Calculated properties

platinum adatom on ruthenium (0001) | r²SCAN+rVV10 | shortest distance to an Ru atom at the most stable adsorption site: 2.52 angstrom | perpendicular height over the clean surface's highest atom, in the most favorable site: 1.93 angstrom | Bader charge at the most stable site: -0.40 e | Hirshfeld spin moment (absolute value) of the adsorbed atom at its global-minimum adsorption site: 0.00 Bohr magnetons | energy in the hcp hollow less that in the fcc hollow: -0.215 eV